First-principles data

Within r²SCAN, Li2Tb2Ni15 [R-3m] (remark: 4f moments left out) is found to have a net moment of 0.34 μB per atom.
ZrPt8 [I4/mmm, #139] was studied in r²SCAN, where its net moment equals 0.00 μB per atom.
Within r2SCAN+rVV10, Cu16Hg7ReSi8Te24S8 [Cm, #8] is found to have a net moment of 0.00 μB per atom.
Pd12AgBi3 [P4/mmm, #123] was studied in r²SCAN, where its net moment equals 0.00 μB per atom.
NaLaFeH6 [F-43m, #216] was studied in r²SCAN, where its net moment equals 0.00 μB per atom.
Ra2HoTaO6 [Fm-3m] was studied in r²SCAN (remark: 4f moments left out), where its net moment equals 0.00 μB per atom.
Ta3Nb5 [P4/mmm, #123] was studied in PBEsol, where its net moment equals 0.00 μB per atom.
Sr4Ru4O11 [Pm, #6] was studied in r²SCAN, where its net moment equals 0.42 μB per atom.
Within r²SCAN, Ti3Cr2Ge3 [P6_3/mcm, #193] is found to have a net moment of 0.00 μB per atom.
Cs3Ta(O2)4 [I-42m, #121] was studied in r2SCAN+rVV10, where its net moment equals 0.00 μB per atom.
Y2ZnS4 thiospinel was studied in r2SCANh, where its net moment equals 0.00 μB per atom.
Ca2In [Pnma, #62] was studied in r2SCAN+rVV10, where its net moment equals 0.00 μB per atom.